Within DFT-LDA, a P substitutional on Se in SnSSe [P6<sub>3</sub>mc, #186] (under +0.75% of biaxial strain in the (0001) plane (on the ordered crystal's own axes), 1 in 8) (remark: doubtful: the moment doesn't fit the electron count, so bands are partly filled on this k-mesh) is found to have a net spin moment of the cell of 0.832 μB and a largest spin moment on one atom of 0.117 μB.

A Cd substitutional on In in InGa<sub>2</sub>AlO<sub>6</sub> [R3, #146] (1 in 4) was studied in PW91, where its net spin moment of the cell equals 1 μB and its largest spin moment on one atom equals 0.075 μB.

A neutral Te vacancy (site 1 of 3) in Mo4S5Te3 [P3m1] (36-atom cell) was studied in PBE+D3(BJ) (remark: doubtful), where its net spin moment of the cell equals 0.105 μB and its largest spin moment on one atom equals 0.022 μB.

A F substitutional on O (next to 1 Nb and 2 V) in VNbO<sub>4</sub> [Imm2, #44] (25% F) was studied in LAK, where its net spin moment of the cell equals 3 μB and its largest spin moment on one atom equals 2.362 μB.

Within PBE0, a C substitutional on P in BP [R3m, #160] (1 in 25) is found to have a net spin moment of the cell of 1 μB and a largest spin moment on one atom of 0.038 μB.

A neutral Ga vacancy defect (site 7 of 8) in Ga<sub>8</sub>TeSe<sub>7</sub> [P3m1, #156] (48-atom cell) was studied in PBE+D3(BJ) (remark: doubtful), where its net spin moment of the cell equals 0.370 μB and its largest spin moment on one atom equals 0.016 μB.

Within optB88-vdW, a S substitutional on I (next to 6 Na) in KNa<sub>3</sub>I<sub>4</sub> [Pm-3m, #221] (1 in 16) is found to have a net spin moment of the cell of 1 μB and a largest spin moment on one atom of 0.708 μB.

The neutral Al self-interstitial in w-AlN (under +1% of biaxial strain in the (0001) plane, 36-atom cell) was studied in AM05 (remark: doubtful), where its net spin moment of the cell equals 0.169 μB and its largest spin moment on one atom equals 0.014 μB.

A P substitutional on Se (next to 3 Ga) in InGa<sub>3</sub>Te<sub>2</sub>Se<sub>2</sub> [P3m1, #156] (1 in 8) was studied in PBE+D3(BJ) (remark: doubtful), where its net spin moment of the cell equals 0.201 μB and its largest spin moment on one atom equals 0.022 μB.

Within DFT (PBEsol), a P substitutional on S (site 1 of 2) in Cd<sub>3</sub>SSe<sub>2</sub> [Cm, #8] (1 in 6) (remark: doubtful) is found to have a net spin moment of the cell of 0.296 μB and a largest spin moment on one atom of 0.060 μB.

Within DFT (PBEsol), a neutral Te-on-Ge antisite in α-GeTe (32-atom cell) (remark: doubtful) is found to have a net spin moment of the cell of 0.211 μB and a largest spin moment on one atom of 0.033 μB.

A neutral Sb vacancy defect (site 2 of 2) in SbNiO<sub>3</sub> [R3, #146] (40-atom cell) was studied in RPBE (remark: doubtful), where its net spin moment of the cell equals 0.267 μB and its largest spin moment on one atom equals 1.481 μB.

Within SCAN, a Sb substitutional on Ge (site 1 of 2) in HfTiGe<sub>2</sub>O<sub>8</sub> [I-4m2, #119] (1 in 4) (remark: doubtful: the moment doesn't fit the electron count, so bands are partly filled on this k-mesh) is found to have a net spin moment of the cell of 0.778 μB and a largest spin moment on one atom of 0.150 μB.

A C substitutional on P (site 1 of 2) in a sheet of Ge<sub>4</sub>P<sub>2</sub>BrCl (12.5% C) was studied in DFT (PBEsol) (remark: doubtful: the moment doesn't fit the electron count, so bands are partly filled on this k-mesh), where its net spin moment of the cell equals 0.549 μB and its largest spin moment on one atom equals 0.033 μB.

A neutral Mg vacancy defect (site 1 of 2) in Mg<sub>2</sub>CdHgTe<sub>4</sub> [Pm, #6] (32-atom cell) was studied in MS2 (remark: doubtful: the moment doesn't fit the electron count, so bands are partly filled on this k-mesh), where its net spin moment of the cell equals 1.205 μB and its largest spin moment on one atom equals 0.095 μB.

An Ag substitutional on Mg (site 1 of 3) in Mg<sub>4</sub>H<sub>7</sub>F [Amm2, #38] (1 in 8) was studied in PBE+D3, where its net spin moment of the cell equals 1 μB and its largest spin moment on one atom equals 0.238 μB.